LuScTi2O7 (space group C2); SevenNet-0+D3(BJ) (machine-learned potential); shear sound speed (polycrystalline) 2.951 km/s; Debye temperature (elastic) 414.0 K
BaCaCdAs2 (space group Cmc21); GGA-PBEsol; shear sound speed (polycrystalline) 2.334 km/s; Debye temperature (elastic) 255.6 K
BAl4As4Sb (space group Imm2, #44); GGA-PBEsol; shear sound speed (polycrystalline) 3.130 km/s; Debye temperature (elastic) 370.2 K
NbCr3 (space group Immm); HSE; shear sound speed (polycrystalline) 3.443 km/s; Debye temperature (elastic) 490.6 K
Ga4As2BiP (space group I-4, #82); PET-OMAD-S (machine-learned potential); shear sound speed (polycrystalline) 2.413 km/s; Debye temperature (elastic) 277.2 K
Sr6SiGeO2 (space group Imm2, #44); GGA-PBEsol; shear sound speed (polycrystalline) 2.370 km/s; Debye temperature (elastic) 269.5 K
Hf2HgZnLa2As6 (space group Pm, #6); GGA-PBEsol; shear sound speed (polycrystalline) 2.207 km/s; Debye temperature (elastic) 259.3 K
BaAsPN4 (space group Cc, #9); GGA-PBEsol; shear sound speed (polycrystalline) 3.394 km/s; Debye temperature (elastic) 463.7 K
ordered TiSi0.25Ge0.75 (space group Cm, #8); PET-MAD-S 1.6 (machine-learned potential); shear sound speed (polycrystalline) 3.494 km/s; Debye temperature (elastic) 461.6 K
Ru2CaS2O4 (space group C2, #5); MACE-MPA-0 (machine-learned potential) (remark: doubtful: it relaxed to a cell whose proportions differ from the given one's by over 8%); shear sound speed (polycrystalline) 2.574 km/s; Debye temperature (elastic) 346.2 K
SnCaSr2Se4 (space group P2/m, #10); GGA-PBEsol; shear sound speed (polycrystalline) 2.446 km/s; Debye temperature (elastic) 266.3 K
AlZn2AgS2O2 (space group Fmm2, #42); SevenNet-l3i5+D3(BJ) (machine-learned potential); shear sound speed (polycrystalline) 2.153 km/s; Debye temperature (elastic) 287.8 K
Al6GaP4As3 (space group R3m, #160); GGA-PBEsol; shear sound speed (polycrystalline) 3.685 km/s; Debye temperature (elastic) 439.6 K
CoNbTi4 (space group P4/mmm, #123); HSE; shear sound speed (polycrystalline) 3.134 km/s; Debye temperature (elastic) 412.5 K
AlInB2Sb4 (space group Pmm2, #25); GGA-PBEsol; shear sound speed (polycrystalline) 2.509 km/s; Debye temperature (elastic) 287.5 K
Cd2HfSnO6 (space group R3); MACE-MPA-0 (machine-learned potential); shear sound speed (polycrystalline) 3.039 km/s; Debye temperature (elastic) 430.9 K